First-principles data

Within DFT-r2SCAN, an In atom (bonded to 6 O; 3.35 Å from the defect) at interstitial H (charge +1; as a hydroxyl; nearest metals Zn at 2.4 Å, In at 2.6 Å, Ga at 2.6 Å, In at 2.8 Å and In at 3.1 Å) in a-In–Ga–Zn–O with cation ratio In:Ga:Zn = 5:1:3 (remark: such values missed their lab check, which had only other elements; a learned potential made the glass) is found to have a ¹¹⁵In C_Q of -179 MHz and an asymmetry parameter of the nuclear quadrupole interaction of 0.86.
[Cr(H2O)6]³⁺ + C2H7NO ⇌ [Cr(C2H7NO)(H2O)5]³⁺ + H2O in water (ligand, in any protonation state: ethanolamine) was studied in r2SCAN-D4/SMD//B3LYP-D4 with 12 explicit outer waters (remark: the same calculation in ωB97M-V/SMD missed its lab check; the method's mean absolute error on like measurements is 1.9 log units), where its log10 K_assoc at T = 25 °C equals 2.6.